First-principles data

Q: What does HLE17 give for SrZrTeO6 (P312, trigonal) (P = 6 GPa)?
A: The median energy of the optical transitions is 9.863 eV.